We ran EAM (force field) on tetragonal Ta-W-Mo compound Ta₃W₄Mo (space group P4/mmm) and found that its shear modulus (Hill average) is 111.8 GPa, its Young's modulus (Hill average) is 292.4 GPa, its elastic constant C11 is 379.5 GPa, its elastic constant C12 is 188.2 GPa, its elastic constant C13 is 188.6 GPa and its elastic constant C33 is 384.9 GPa.
When tetragonal Sc-Ru-Ag compound Sc₃RuAg₂ (space group P4/mmm) is calculated with PET-OMAD-S (machine-learned potential), the shear modulus (Hill average) is 43.43 GPa, the Young's modulus (Hill average) is 113.6 GPa, the elastic constant C11 is 167.4 GPa, the elastic constant C12 is 62.36 GPa, the elastic constant C13 is 76.80 GPa and the elastic constant C33 is 125.1 GPa.
When monoclinic Al₃GaGe₂Mg₂N₈ (space group Cm) is calculated with PET-OMAD-S (machine-learned potential), the shear modulus (Hill average) is 90.43 GPa, the Young's modulus (Hill average) is 228.6 GPa, the highest zone-centre vibration of the computed cell is 798.2 cm⁻¹, the energy of mixing from MgGa2GeN4 and MgAl2GeN4 in the Amm2 structure is 0.495 meV/atom, the Poisson's ratio (Hill average) is 0.264 and the longitudinal speed of sound in a polycrystal is 8.207 km/s.
We ran DFT (PBEsol) on monoclinic AlSbTeZn (space group Cm) and found that its shear modulus (Hill average) is 26.23 GPa, its Young's modulus (Hill average) is 67.24 GPa, its Poisson's ratio (Hill average) is 0.281, its longitudinal speed of sound in a polycrystal is 4.175 km/s, its transverse speed of sound in a polycrystal is 2.302 km/s and its elastic Debye temperature is 249.6 K.